DFT results

Formula  Symmetry  Case  Theory  Remark  E_em (radiative h⁺ capture, initial charge 0) [eV]
ordered AlSb0.5As0.5  P-4m2  substitutional zirconium on the aluminum site, an ordered alloy  r2SCAN+rVV10 with HSE06 band edges + a polaron self-interaction correction  such peaks were too low in GaN; this method missed its lab check on levels  0.84